Computed values

The 12 In atoms in amorphous indium gallium zinc oxide with an atomic ratio of In:Ga:Zn = 1:1:4 (defect-free quenched configuration #5) was studied in r2SCAN meta-GGA (remark: such values missed their lab check, which had only other elements; a learned potential made the glass), where its average absolute nuclear quadrupole coupling constant C_Q of ¹¹⁵In across all sites equals 172 MHz, its mean absolute ¹¹⁵In quadrupolar coupling constant C_Q over the 8 sites coordinated by 5 O atoms equals 176 MHz and its mean absolute ¹¹⁵In quadrupolar coupling constant C_Q over the 3 sites coordinated by 6 O atoms equals 159 MHz.